{"formula": "6H-ZnS", "sg": "P63mc", "case": "-2% biaxial strain in the (10-10) plane", "experiment": "unstrained ZnS (6H, P63mc): band gap = 3.84 eV", "xc": "r²SCAN", "calculated electronic band gap [eV]": 2.79}
{"formula": "C2H5N3O3", "sg": "Cc, No. 9", "xc": "HISS", "calculated electronic band gap [eV]": 5.26}